Simulation summary

Within transition-state theory on optB88-vdW//r²SCAN+rVV10, the reaction O-[C3H9Si]* + HfI4 → O-HfI3* + [C3H9Si]I at a full inhibitor layer of (dimethylamino)trimethylsilane (bound by SiMe3(NMe2) + H* → SiC3H9* + C2H7N; 2.8 per nm²), less one molecule per cell, on OH-terminated amorphous SiO2 (4.1 OH nm⁻²) (1.45 nm² cell, gas at 10 Pa) (remark: not checked against measurements; an unconfirmed saddle; one patch of a glass that a learned potential made; the slab has a lower form; with estimated vibrations) is found to have a log10 of the net rate per site in s⁻¹, ignoring competing reactions (150 °C) of -17.8, a log10 of the net rate per site in s⁻¹, ignoring competing reactions (250 °C) of -14.7 and a log10 of the net rate per site in s⁻¹, ignoring competing reactions (350 °C) of -12.5.